Within revPBE0, Mg<sub>3</sub>Pb<sub>3</sub>SSe<sub>5</sub> in P3m1, trigonal (under +1.5% shear between [0001] and [1-100]) is found to have a theoretical smallest direct gap of 2.059 eV.

SnAg<sub>2</sub>BaSSe<sub>3</sub> in Cm, monoclinic was studied in GGA-PBEsol, where its density of states within about 0.2 eV of the Fermi level equals 0.028 states/eV per atom.